First-principles data

Crystal; System; Functional; Remark; Electron work function [eV]
WTe2; sheet, -0.75% biaxial strain in its plane; PBEsol; -; 4.37
CuC2N2Te2; sheet; AM05; doubtful; 4.27
TiSSe; 2D sheet; PBEsol; -; 5.48
TiBr₃; 2D sheet; r2SCAN; -; 5.24
ZrSnSe₄; 2D sheet, strained -1.2% along both in-plane axes; PBEsol; -; 5.75
WMoO₆; 2D sheet; PBEsol; doubtful; 8.44
BiGaSe2Te; sheet; PBEsol; -; 5.51
Sn4S5Te2Se; sheet, +0.5% biaxial strain in its plane; LDA; doubtful; 5.19
SnZrBi2Br2; sheet; PBE; -; 4.35
HfPbSe₂Te₂; 2D sheet, in the HfSnSe₂Te₂ lattice; HSEsol; doubtful: this k-mesh is coarse for a metal; 5.38
NbSSe; 2D sheet, in-plane uniaxial ε = +0.75%, ⊥ shortest lattice translation; RPBE+SOC; doubtful; 5.53
TiVP2S6; sheet, +1.6% biaxial strain in its plane; PBE; doubtful; 4.25